Q: What does r²SCAN with semicore states give for an O atom (bonded to 1 In, 2 Ga and 1 Zn at 1.89 to 2.22 Å) in InGaZnO₄ in the amorphous phase (quenched structure 8, no defects) (remark: such values missed their lab check; a learned potential made the glass)?
A: The quadrupole coupling C_Q of ¹⁷O is 3.49 MHz.